Computed values

Q: What does r²SCAN+rVV10 give for BaMgS2 (space group Cmc21)?
A: The maximum thickness-mode coupling k_t² for longitudinal bulk acoustic waves is 4.5 %, the maximum longitudinal piezoelectric strain coefficient is 17.5 pC/N, the maximum longitudinal piezoelectric stress coefficient is 0.81 C/m², the largest thin-film transverse piezoelectric coefficient e31,f is 1.10 C/m², the maximum longitudinal piezoelectric voltage coefficient is 82.3 mV m/N and the largest ratio of the squared effective piezoelectric coefficient e$_{31}$,f to the absolute permittivity is 6.2 GPa.

Task: estimate the DFT (r2SCAN) result for Li3 S4 V1 (space group I-42m).
Answer: maximum thickness-mode coupling k_t² for longitudinal bulk acoustic waves 1.8 %, maximum longitudinal piezoelectric strain coefficient 10.3 pC/N, maximum longitudinal piezoelectric stress coefficient 0.26 C/m², largest thin-film transverse piezoelectric coefficient e31,f 0.33 C/m², maximum longitudinal piezoelectric voltage coefficient 126.4 mV m/N and largest ratio of the squared effective piezoelectric coefficient e$_{31}$,f to the absolute permittivity 1.4 GPa